DFT results

compound; space group; case; theory; result; observed
BiOI (bismuth(III) oxyiodide); Pnma; -; r2SCAN+rVV10; enthalpy of formation -1.00 eV per atom; -
CaPdP; P-6m2; wavelength: 633, thickness: 10; DFT (r2SCAN); "lowest plasma energy ħω_p over all polarisations 2.56 eV; transparency bandwidth above the lowest plasmon energy 0.00 eV; reflectivity R(λ = 633 nm) 43 %; localized surface plasmon resonance quality factor −ε1/ε2 at 633 nm 0.00; lightness in CIE L*a*b* colour space 72; a* (redness/greenness) 0.00"; -
NaRh3B2; P6/mmm; -; DFT (r2SCAN); mean atomic volume 12.7 Å3/atom; -
Mg7HgTa4O18; P3; -; DD-r2SCANH with spin-orbit coupling; computed E_gap 5.84 eV; -
LiTc2B2; P4/mbm; -; DFT-PBEsol; "volumetric mass density 7.77 g/cm³; electronic DOS g(EF) 0.42 per eV per atom"; -
C-type yttrium sesquioxide; -; -; DFT (r2SCAN); "volumetric mass density 5.02 g/cm³; energy above the lowest-energy combination of other phases -552 meV per atom; energy of cohesion 7.22 eV per atom"; density 5.03 g/cm³ (bcc), cohesive energy 7.27 eV per atom (cubic, atomization enthalpy at 298 K, thermochemical cycle)
LuAgZnS3; R3m; -; DFT (r2SCAN); "energy gain from the polar distortion 1.3 meV per atom; polarisation switching energy barrier Eb 3.2 meV per atom"; -
FeNi2P2; P-4m2; -; DFT (r2SCAN); enthalpy of formation -0.38 eV per atom; -
CaAgAs; P-62m; -; hybrid DFT (HSE06); enthalpy of formation -0.87 eV per atom; -
ThGeSe; I4/mmm; -; r2SCAN+rVV10; mean atomic volume 24.0 Å3/atom; -
BaRuBH; P4/nmm; -; DFT-PBEsol; resistivity of a square wire of width 8 nm at 300 K 145.2 μΩ cm; -
CsSn2I4Br; I4/mcm; -; r2SCAN+rVV10; "volumetric mass density 5.15 g/cm³; energy above the lowest-energy combination of other phases 7 meV per atom; energy of cohesion 2.80 eV per atom"; -